DFT results

Within r2SCAN on r2SCAN+rVV10 geometries, a surface W atom (bonded to 10 W, and to C of the adsorbate; level with the adsorbate-free surface's top heavy atom) beside intact adsorbed aniline on bare W(110) (coverage 0.88 per nm²) is found to have an initial-state Bader charge of W (no core hole) of 0.12 e and a Bader atomic charge q(W) in the core-hole final state, hole charge counted of -0.47 e.
Within ωB97X-D3(BJ), gaseous Sn(CH2SiMe3)Cl3⁺ (doublet, cation of: trichloro(trimethylsilylmethyl)tin) (remark: the ion is at best metastable) is found to have an energy of zero-point vibrations of 3.806 eV.
tetragonal (P42/nmc) ZrO2 with C on 6.25% of the cation sites (stress-free, one quasi-random Zr30C2O64 cell) was studied in LDA (remark: the same calculation in r2SCAN+rVV10 missed its lab check; the tetragonal cell is distorted, and is tetragonal only on average), where its ⟨ε^S⟩, static relative permittivity equals 29.1, its lowest principal low-frequency permittivity at constant strain, electronic plus ionic equals 23.6, its intermediate principal component of the static permittivity tensor (clamped) equals 30.6 and its greatest principal value of the static relative permittivity tensor at zero strain change equals 33.0.
The Vac_O–Vac_Si complex in α-quartz SiO2 [No. 154] (charge +1, spin 1/2, about C1 symmetry, nucleus: O with 2 Si at 1.58 to 1.62 Å, 2.39 Å from the atom with the most spin) was studied in HSE06 (remark: this charge is never the stable one), where its ¹⁷O A-tensor eigenvalue of smallest magnitude equals 0.17 MHz, its ¹⁷O HFC principal value Aii (second largest in magnitude) equals 0.62 MHz, its ¹⁷O HFC principal value Aii (greatest in magnitude) equals -21.9 MHz and its core-polarization contribution to the ¹⁷O isotropic hyperfine coupling constant equals 5.79 MHz.
Within r2SCAN, Ta4N5 [No. 87] (at the r2SCAN equilibrium geometry) is found to have a ρ₀λ product along a (constant mean free path approximation) of 37.9 ×10⁻¹⁶ Ω m², a resistivity–mean free path product for transport along c, constant-λ approximation of 7.17 ×10⁻¹⁶ Ω m² and a ρ×λ figure of merit (constant mean free path, from the isotropic average of the conductivity tensor) of 15.6 ×10⁻¹⁶ Ω m².
Within LAK on r2SCAN geometries, a Ga atom (bonded to 4 O at 1.81 to 1.89 Å) in amorphous Ga-Zn oxide (Ga:Zn = 1:2) (defect-free, quenched sample 2) (remark: such values missed their lab check; a learned potential made the glass) is found to have a ⁷¹Ga quadrupole coupling constant (C_Q) of -7.7 MHz.
a bilayer of α-In2Se3 (fourfold side down) in AbBcA CbBaC stacking (stacking listed bottom to top, anions in uppercase) was studied in optB86b-vdW (remark: not checked against measurements; rough, as the gap is nearly or fully closed; a layer's own planes slip at some shifts, so it may keep its form only by symmetry), where its energy of the valence band top measured from the vacuum level above equals -6.442 eV and its conduction band minimum relative to the top vacuum level equals -6.474 eV.
gaseous InCl2(OSiH3) (name: dichloro(siloxo)indium) was studied in B2GP-PLYP-D3(BJ)//ωB97X-D3(BJ) (remark: not checked against measurements), where its vertical ionization energy equals 11.27 eV, its vertical electron affinity (VEA) equals 1.10 eV, its EA_adiab equals 2.37 eV and its anion VDE equals 3.50 eV.
Within ωB97M-V//ωB97X-D3(BJ), the gas-phase dissociation [AlMe2(OiPr)]2 → AlMe2(OiPr) + AlMe2(OiPr) (remark: not checked against measurements) is found to have a bond dissociation energy at 0 K of 2.60 eV.
Mo(CO)6 adsorbed on a full inhibitor layer of pivalic acid (bound by tBuCOOH + OH* → C5H9O2* + H2O; 3.6 per nm²), less one molecule per cell, on amorphous Al2O3 with 7.2 OH per nm² (1.11 nm² cell) was studied in transition-state theory on HSE06-D3(BJ)//r2SCAN+rVV10 (remark: not checked against measurements; one patch of a glass that a learned potential made; the slab has a lower form; with estimated vibrations), where its Arrhenius activation energy Ea,des for desorption of the intact molecule, T = 250 °C equals 0.47 eV, its log10 k_des (k_des in s⁻¹) for desorption of the intact molecule at 150 °C equals 10.8, its log10 k_des (k_des in s⁻¹) for desorption of the intact molecule at 250 °C equals 11.9 and its log10 k_des (k_des in s⁻¹) for desorption of the intact molecule at 350 °C equals 12.6.
Within PBEsol (partly with r2SCAN force constants) + T-matrix and Boltzmann transport, the Rh_C defect in 3C-SiC [No. 216] (1×10²⁰ cm⁻³ of defects in the +1 charge state, neglecting phonon-carrier scattering) (remark: the same calculation in r2SCAN missed its lab check on dopants that give free carriers; the defect's scattering is probably a little low; from a small supercell, whose images affect the defect strongly) is found to have an average defect scattering rate of 2 THz phonons from the force-constant difference alone of 0.18 ns⁻¹, an average defect scattering rate of 3 THz phonons from the force-constant difference alone of 1.2 ns⁻¹, an average defect scattering rate of 4 THz phonons from the force-constant difference alone of 13 ns⁻¹, an average defect scattering rate of 6 THz phonons from the force-constant difference alone of 49 ns⁻¹, an average defect scattering rate of 8 THz phonons from the force-constant difference alone of 110 ns⁻¹ and an average defect scattering rate of 12 THz phonons from the force-constant difference alone of 88 ns⁻¹.
Within LDA, wurtzite ZnS with Cd on 25% of the cation sites (stress-free, one quasi-random Zn36Cd12S48 cell) (remark: not checked against measurements) is found to have an open-circuit LA velocity along c, vL^D of 5.63 km s⁻¹.
Within HISS + transition-state theory with a kT/h prefactor, missing O atom near the interface of amorphous ZrO2 with amorphous SiO2 (5.4 Å into the amorphous SiO2 from interface 1, total charge 0, reaction: Si-Si + H2 → Si-H + H-Si) (remark: one path at one site in one model; may include a change elsewhere in the stack; not checked against measurements) is found to have a log10(k_forward [s⁻¹]), ZPE included, at 125 °C of -20.2, a log10(k_forward [s⁻¹]), ZPE included, at 400 °C of -6.4, a log10 k_−1 (k_−1 in s⁻¹, reverse step, ZPE-corrected) at 125 °C of -19.9 and a log10 k_−1 (k_−1 in s⁻¹, reverse step, ZPE-corrected) at 400 °C of -6.2.
Within r2SCAN+rVV10//rev-vdW-DF2, the reaction cyclo[CCH2CH2CHCHCHCH2CH]* + O* → cyclo[CCCH2CH2CHCHCHCH2]* + OH* on Rh(211) (remark: the same calculation in rev-vdW-DF2 missed its lab check; the slab's lower magnetic state isn't used) is found to have an activation barrier with respect to the separately adsorbed reactants of 0.91 eV.
the complex of GaHF2 with BH2F formed when GaF3 and BH3 exchange ligands in the gas phase (singlet spin state) was studied in ωB97X-D3(BJ), where its length of the Ga–F bond that is cleaved in the reaction equals 1.94 angstrom, its Ga-F Mayer bond order (bond broken by the reaction) equals 0.50, its length of the B–H bond that is cleaved in the reaction equals 3.66 angstrom, its B-H Mayer bond order (bond broken by the reaction) equals 0.00, its separation of the gallium and hydrogen atoms between which the reaction forms a bond equals 1.53 angstrom and its Mayer bond index of the Ga-H bond that the reaction creates equals 0.97.
Within HSE06, the Ru_In defect in Al7InN8 [No. 8] (ordered alloy) (remark: less sure for a partly filled d or f shell; the host's gap may be too narrow) is found to have a (2+/+) defect level above the top of the valence band of 0.83 eV, a (2+/+) defect level below the bottom of the conduction band of 3.72 eV, a (+/0) defect level above the top of the valence band of 2.84 eV, a (+/0) defect level below the bottom of the conduction band of 1.71 eV, a (0/-) defect level above the top of the valence band of 3.36 eV and a (0/-) defect level below the bottom of the conduction band of 1.19 eV.
an extra Cu atom in amorphous HfO2 (charge -1, Fermi level at mid-gap, mean over cells' lowest sites) was studied in r2SCAN (remark: not checked against measurements; a learned potential made the glass; charge or spin leaves the guest in some cells; the glass settled further in some cells), where its formation energy in the Cu-rich limit (bulk Cu reference) equals 3.28 eV and its solution energy referenced to the isolated Cu atom equals -0.62 eV.
Within ωB97M-V//ωB97X-D3(BJ), gaseous Ta(NH2) (name: amidotantalum) is found to have a Ta 5d character of the excess-electron orbital in the relaxed anion of 99 % and a root-mean-square orbital radius r_rms of the excess electron (relaxed anion) of 1.5 angstrom.
an extra Rh atom in fluorosilicate glass (SiOF) with 7% F (charge +1, Fermi level at mid-gap, mean over cells' lowest sites) was studied in DD-PBE0 on r2SCAN geometries (remark: not checked against measurements; the glass is a bond-switching model), where its solution energy referenced to the isolated Rh atom equals -2.01 eV.
Within r2SCAN+rVV10, polar orthorhombic (Pca21) HfO2 with Er on 6.25% of the cation sites and compensating vacancies on 1.56% of the O sites ((111) film, εxx = εyy = -2%, single SQS cell (Hf30Er2O63)) is found to have an average QTAIM atomic charge of Er of 2.19 e, an average QTAIM atomic charge of Hf of 2.72 e and an average QTAIM atomic charge of O of -1.37 e.
An O atom (neighbours Ga at 1.85 Å (which has 3 O), Ga at 1.89 Å (4 O), In at 2.13 Å (6 O); 3.24 Å from the defect) at an O vacancy (charge +1; the missing O was bonded to 2 Ga and 1 Zn; nearest metals Ga at 2.3 Å, Zn at 2.7 Å, Ga at 3.2 Å, Ga at 3.3 Å and Zn at 3.5 Å) in non-crystalline InGaZnO4 was studied in r2SCAN (remark: not checked against measurements; a learned potential made the glass; this form is never the stable one in HSE06), where its Fermi contact coupling A_iso of ¹⁷O equals -45.2 MHz, its ¹⁷O hyperfine tensor eigenvalue closest to zero equals -34.5 MHz, its ¹⁷O HFC tensor principal value of intermediate magnitude equals -34.9 MHz and its ¹⁷O HFC tensor principal value of greatest magnitude equals -66.2 MHz.
Within LDA on r2SCAN+rVV10 geometries, a free-standing (101) slab of polar orthorhombic (Pca21) HfO2 with 8 cation layers (spontaneous polarization along c, positive termination takes up 1 OH⁻ and negative termination 1 H⁺, both per 36 Å²) (remark: not checked against measurements) is found to have an E_surf (mean of both faces, relative to the crystal and free H2O at 0 K) of 1.41 J/m2, a relative energy ΔE taking the bulk m-phase (P21/c) and isolated H2O at 0 K as zero of 449.2 meV per cation, an energy of the parent bulk crystal relative to the bulk monoclinic (P21/c) phase of 48.6 meV per cation and a reaction energy ΔE per +/− charge pair deposited on the surfaces of the adsorbate-free slab, with H2O as reactant (negative if downhill) of -3.613 eV.
Within RPBE//rev-vdW-DF2, the reaction MoCl* + H* → Mo* + HCl* on Si-terminated Mo3Si(110) (remark: the top lies below the separated reactants or products) is found to have an activation barrier with respect to the separately adsorbed reactants of 1.71 eV.
The etch step *NH + HBr(g) → Br (on 1 Al) + *NH-H (HBr splitting its H-Br bond; once the site has reacted with 1 HBr) on (10-10) face of AlN with no preadsorbed species (in-plane cell area of 0.93 nm²) was studied in r2SCAN+rVV10, where its highest occupied orbital energy of the initial slab on the absolute vacuum scale equals -6.24 eV, its lowest unoccupied orbital energy of the initial slab on the absolute vacuum scale equals -3.27 eV and its change in outward dipole moment per cell from the initial surface to the transition state equals 0.13 e Å.